| Formula | Symmetry | System | Functional | Result | measured |
|---|---|---|---|---|---|
| HgSO₄ | Pmn2₁ | (100)-oriented surface | r²SCAN | surface energy σ 0.3 J/m² | - |
| VCuAg₂O₄ | Cc | (312̄)-oriented surface | r²SCAN | surface energy σ 0.5 J/m² | - |
| GeSi₂O₆ | C2 | - | HSE06 | calculated minimum vertical gap between the valence and conduction bands 6.98 eV | - |
| W₂HfN₄ | Pnnm | - | r²SCAN | average volume per atom 11 Å3/atom | - |
| Mg3ZnN | Pm-3m | - | r²SCAN | density ρ 3.30 g cm⁻³; energy above the lowest-energy combination of other phases 132 meV atom⁻¹; E_coh per atom 2.66 eV per atom; total density of states (TDOS) at EF 0.32 per eV per atom | - |
| Sr₇Mn₆O₂₀ | Amm2 | - | r²SCAN | largest local moment 2.38 μB; magnetization 0.00 T; E(lowest non-FM order) − E(FM) -155 meV per magnetic atom | - |
| 1T-TiSeS | - | - | r2SCAN+rVV10 | net spin moment 0.0 μ_B/atom | - |
| Dy14In2O23(O2) | P1 | (3-11) surface | r²SCAN | surface energy σ 1.0 J/m² | - |
| La₈Rb₈Cs₁₆H₄OF₄₂ | P1 | site: La1 | an estimate of Ce³⁺'s light (r2SCAN+U ΔSCF and a learned potential's force constants, scaled to measurement) | estimated Ce³⁺ 5d→4f emission energy 1.55 eV | - |
| MnAgAsO₄ | Pnma | - | r2SCAN+U+rVV10 | net spin moment 0.0 μ_B/atom | - |
| ZrTi2Co3 | P4/mmm | - | r²SCAN | largest local moment 1.43 μB; magnetization 0.38 T; modulus of the electron spin polarization P(EF) 62 %; E(lowest non-FM order) − E(FM) 14 meV per magnetic atom | - |
| OsSbTe | P2₁/c | - | r2SCAN+rVV10 | density ρ 10.88 g cm⁻³; energy above the lowest-energy combination of other phases -15 meV atom⁻¹; E_coh per atom 4.77 eV per atom | density 10.96 g/cm³ (arsenopyrite type, 298 K, X-ray density) |
| Na9Li3BiNb3O16 | R3m | - | r²SCAN | formation energy per atom -2.2 eV per atom | - |
| Cu₃Ge | I4/mmm | - | r²SCAN | bulk modulus K 142 GPa | - |
| Hg₂Zr₂Hf₂C₃ | P3̄m1 | (0001)-oriented surface | r²SCAN | surface energy σ 0.7 J/m² | - |
| ThPaC2 | R-3m | - | r2SCAN+rVV10 | net spin moment 0.0 μ_B/atom | - |